{"compound": "Ga-Zn-O in the amorphous phase (Ga:Zn at. ratio 1:2)", "system": "Zn atom (bonded to 4 O at 1.91 to 2.02 Å), defect-free, melt-quenched sample 6", "method": "HSE06 on r²SCAN geometries", "remark": "such values missed their lab check; a learned potential made the glass", "⁶⁷Zn NMR quadrupolar coupling parameter C_Q [MHz]": 16.0}
{"compound": "In-Zn-O in the amorphous phase (In:Zn at. ratio 1:2)", "system": "Zn atom (bonded to 4 O at 1.89 to 2.07 Å), defect-free, melt-quenched sample 6", "method": "r2SCAN meta-GGA", "remark": "such values missed their lab check; a learned potential made the glass", "⁶⁷Zn NMR quadrupolar coupling parameter C_Q [MHz]": 27.4, "EFG tensor asymmetry": 0.69}
{"compound": "Ga-Zn-O in the amorphous phase (Ga:Zn at. ratio 1:1)", "system": "Zn atom (bonded to 4 O; 3.48 Å from the defect) at an O vacancy with one H 2.8 Å away (charge -1; as H on metal; the missing O was bonded to 2 Ga and 1 Zn; the metals nearest to the vacant site are Ga at 1.5 Å, Zn at 1.9 Å, Ga at 2.1 Å, Zn at 3.3 Å and Ga at 3.4 Å)", "method": "r2SCAN meta-GGA", "remark": "such values missed their lab check; a learned potential made the glass; metals trap two of the electrons", "⁶⁷Zn NMR quadrupolar coupling parameter C_Q [MHz]": 24.4, "EFG tensor asymmetry": 0.48}
{"compound": "a-InGaZnO (In:Ga:Zn = 1:3:6)", "system": "Zn atom (bonded to 4 O; to 5 O without the defect; 3.85 Å from the defect) at an O vacancy (charge 0; the missing O was bonded to 1 Ga and 3 Zn; nearest metals Zn at 1.4 Å, Ga at 1.6 Å, Zn at 2.4 Å, Zn at 2.6 Å and Zn at 3.3 Å)", "method": "r2SCAN meta-GGA", "remark": "such values missed their lab check; a learned potential made the glass; includes a lasting rearrangement of the glass", "⁶⁷Zn NMR quadrupolar coupling parameter C_Q [MHz]": 11.5, "EFG tensor asymmetry": 0.23}